Crystal, Symmetry, Method, Result
BaSrCuGe₃ (barium strontium copper germanide), Fmmm, r2SCAN meta-GGA, resistivity times mean free path along worst axis 185 ×10⁻¹⁶ Ω m²
PrBiCu₂O₂Se₂, P4mm, r2SCAN shifted to the HSE06 gap, refractive index at long wavelengths 2.98; electronic permittivity 8.89; refractive index at 589 nm 3.27; birefringence at long wavelengths 0.124; birefringence at 589 nm 0.096; onset of direct absorption at 1 per μm 1.19 eV
CaSb2O4, P42/mbc, r2SCAN meta-GGA, nearest neighbours (Sb–O) 1.91 Å; nearest neighbours (Ca–O) 2.28 Å
intermetallic CaPdBi₂, P4/nmm, r2SCAN+rVV10, quadrupole coupling size (Pd) 51.0 MHz; highest NQR line (Pd) 15.3 MHz
intermetallic V₅CrMn₄, P4/mmm, r2SCAN meta-GGA, wavelength (dip in reflectance) 610 nm; reflectance (dip in reflectance) 47 %
K₄Cu₄OCl₁₀, C2/c, r2SCAN meta-GGA, formation energy -1.40 eV/atom
BiMnO₄ (bismuth manganese oxide), P2/c, HSE06 hybrid DFT, calculated band gap 1.24 eV
NaTbIn2Cl6, P21/c, r2SCAN+rVV10, "electrons per atom (filled shells, Tb 5d) 1.7; electrons per atom (filled shells, In 5s) 2.0; band centre from the valence band top (filled shells, In 5s) -1.73 eV; electrons per atom (filled shells, In 5p) 0.7; electrons per atom (filled shells, Cl 3p) 5.5; band centre from the valence band top (filled shells, Cl 3p) -2.52 eV"